YScO4 [Cm, monoclinic] by GGA-PBEsol => formation energy -3.0 eV atom⁻¹